Computed values

crystal	case	functional	remark	result
amorphous In-Ga-Zn oxide (In:Ga:Zn = 3:2:1)	O atom (neighbours Ga at 2.00 Å (which has 5 O), In at 2.06 Å (6 O), In at 2.11 Å (6 O), In at 2.20 Å (6 O)), defect-free, quenched sample 2, 1 eV broadening, energy scale calibrated to ZnO's measured peak	r2SCAN with a full core hole	such values missed their lab check; a learned potential made the glass	onset energy of the oxygen K-edge NEXAFS spectrum at the 0.25 Mb level 532.28 eV; centre of gravity of the oxygen K-edge X-ray absorption spectrum over 528–548 eV 538.63 eV; position of the 1st of 2 absorption peaks at the O K edge 533.9 eV; position of the 2nd of 2 oxygen K-edge absorption peaks 536.7 eV
a-InGaZnO4 at a low density of 5.53 g/cm³	O atom (neighbours Ga at 1.79 Å (which has 4 O), Zn at 2.02 Å (4 O), In at 2.10 Å (6 O)), pristine, quenched model 8, 1 eV broadening, energies calibrated against the measured ZnO peak	r2SCAN with half a core hole	such values missed their lab check; a learned potential made the glass	onset energy of the oxygen K-edge NEXAFS spectrum at the 0.25 Mb level 532.28 eV; centre of gravity of the oxygen K-edge X-ray absorption spectrum over 528–548 eV 538.86 eV; position of the 1st of 3 absorption peaks at the O K edge 534.4 eV; position of the 2nd of 3 oxygen K-edge absorption peaks 538.9 eV; energy of the 3rd of 3 peaks in the O K-edge XAS spectrum 545.3 eV
amorphous oxide of Ga and Zn in the atomic ratio 2:1	O atom (of a hydroxyl; neighbours Zn at 1.98 Å (which has 4 O), Ga at 2.03 Å (5 O); H at 0.968 Å; 0.97 Å from the defect) at interstitial H (charge +1; as a hydroxyl; nearest metals Zn at 2.3 Å, Ga at 2.4 Å, Zn at 2.8 Å, Ga at 3.0 Å and Ga at 3.1 Å), broadening = 1 eV, energy calibrated to expt. ZnO peak	r2SCAN with half a core hole	such values missed their lab check; a learned potential made the glass	onset energy of the oxygen K-edge NEXAFS spectrum at the 0.25 Mb level 533.62 eV; centre of gravity of the oxygen K-edge X-ray absorption spectrum over 528–548 eV 540.36 eV; position of the 1st of 3 absorption peaks at the O K edge 536.2 eV; position of the 2nd of 3 oxygen K-edge absorption peaks 540.4 eV; energy of the 3rd of 3 peaks in the O K-edge XAS spectrum 545.1 eV
amorphous oxide of Ga and Zn in the atomic ratio 1:2	O atom (neighbours Ga at 1.93 Å (which has 4 O), Zn at 1.95 Å (4 O), Zn at 2.00 Å (4 O), Zn at 2.11 Å (5 O); 1.43 Å from the defect) at an O vacancy (charge +2; the missing O was bonded to 1 Ga and 3 Zn; nearest metals Ga at 1.8 Å, Zn at 2.2 Å, Zn at 2.3 Å, Zn at 2.3 Å and Zn at 3.1 Å), broadening = 1 eV, energy calibrated to expt. ZnO peak	r2SCAN with half a core hole	such values missed their lab check; a learned potential made the glass	onset energy of the oxygen K-edge NEXAFS spectrum at the 0.25 Mb level 532.41 eV; centre of gravity of the oxygen K-edge X-ray absorption spectrum over 528–548 eV 539.02 eV; position of the 1st of 3 absorption peaks at the O K edge 536.0 eV; position of the 2nd of 3 oxygen K-edge absorption peaks 538.3 eV; energy of the 3rd of 3 peaks in the O K-edge XAS spectrum 543.3 eV
amorphous oxide of Ga and Zn in the atomic ratio 1:5	O atom (neighbours Zn at 1.92 Å (which has 4 O), Zn at 1.97 Å (4 O), Zn at 1.98 Å (5 O), Zn at 2.25 Å (5 O)), quenched structure 7 without defects, reorganized into a lower-energy form, spectrum broadened by 1 eV, energy scale aligned using the measured ZnO peak	r2SCAN with a full core hole	such values missed their lab check; a learned potential made the glass	onset energy of the oxygen K-edge NEXAFS spectrum at the 0.25 Mb level 531.80 eV; centre of gravity of the oxygen K-edge X-ray absorption spectrum over 528–548 eV 538.79 eV; position of the 1st of 2 absorption peaks at the O K edge 534.3 eV; position of the 2nd of 2 oxygen K-edge absorption peaks 542.3 eV
amorphous In-Ga oxide (In:Ga = 2:1)	O atom (neighbours Ga at 1.84 Å (which has 4 O), In at 2.18 Å (6 O), In at 2.20 Å (5 O); 2.19 Å from the defect) at an O vacancy (charge +2; the missing O was bonded to 2 In and 1 Ga; nearest metals In at 2.0 Å, In at 2.1 Å, Ga at 2.4 Å, In at 2.9 Å and Ga at 3.4 Å), 1 eV broadening, energy scale calibrated to ZnO's measured peak	LAK with a full core hole on r2SCAN geometries	such values missed their lab check; a learned potential made the glass; includes a lasting rearrangement of the glass	onset energy of the oxygen K-edge NEXAFS spectrum at the 0.25 Mb level 531.86 eV; centre of gravity of the oxygen K-edge X-ray absorption spectrum over 528–548 eV 538.35 eV; position of the 1st of 2 absorption peaks at the O K edge 533.6 eV; position of the 2nd of 2 oxygen K-edge absorption peaks 536.8 eV
amorphous In-Ga oxide (In:Ga = 1:5)	O atom (of a hydroxyl; neighbours Ga at 2.19 Å (which has 6 O), In at 2.25 Å (5 O), In at 2.31 Å (6 O); H at 0.971 Å; 0.97 Å from the defect) at interstitial H (charge +1; as a hydroxyl; nearest metals Ga at 2.5 Å, In at 2.6 Å, Ga at 2.6 Å, In at 2.6 Å and Ga at 2.7 Å), 1 eV broadening, energy scale calibrated to ZnO's measured peak	LAK with a full core hole on r2SCAN geometries	such values missed their lab check; a learned potential made the glass	onset energy of the oxygen K-edge NEXAFS spectrum at the 0.25 Mb level 533.36 eV; centre of gravity of the oxygen K-edge X-ray absorption spectrum over 528–548 eV 539.08 eV; position of the 1st of 3 absorption peaks at the O K edge 535.7 eV; position of the 2nd of 3 oxygen K-edge absorption peaks 538.8 eV; energy of the 3rd of 3 peaks in the O K-edge XAS spectrum 542.5 eV